LDA predicts that the As_Se defect (site 5 of 5) in ordered NbS0.75Se1.25 (No. 156) (1 out of 15) has a density of states within about 0.4 eV of the Fermi level of 0.720 states/eV per atom.
PBE gives ordered Si0.5Ge2.5C (No. 111) (remark: doubtful) a density of states within about 0.4 eV of the Fermi level of 0.111 states/eV per atom.